Computed values

Au₂RbCsF₈ [Imm2, No. 44] by WC (remark: doubtful: the cell and its end members may not have kept one structure) -> mixing energy relative to CsAuF₄ and RbAuF₄ in the Immm structure 1.986 meV atom⁻¹